r2SCAN gives GaRh7 (Fm-3m) an unscreened free-carrier plasma energy ħω_p of 7.57 eV, a quasi-static Q_LSPR (−ε_1/ε_2) at 633 nm of 1.2, an absorptance averaged over the solar spectrum in the opaque limit of 20 %, a light transmittance τ_v of a 10 nm layer of 15 % and an interband ε_2 averaged over 800–2500 nm of 60.

r2SCAN predicts that CoGaLa2 (Cmcm) has an unscreened free-carrier plasma energy ħω_p of 2.82 eV, a lowest bare plasma energy over all polarisations of 2.70 eV, an energy of the lowest plasmon mode of 11.83 eV, a quasi-static Q_LSPR (−ε_1/ε_2) at 633 nm of 0.18, an absorptance averaged over the solar spectrum in the opaque limit of 38 % and a light transmittance τ_v of a 10 nm layer of 24 %.